r2SCAN run on GeY₂ (space group P31m), neutral Ge vacancy (V(Ge)) (site 1 of 2), simulation box of 27 atoms finished: near-Fermi-level density of states (DOS, window half-width ≈ 0.4 eV) = 1.155 states/eV per atom
HSE06 run on GeSc₂Se (space group R-3m) finished: near-Fermi-level density of states (DOS, window half-width ≈ 0.4 eV) = 0.157 states/eV per atom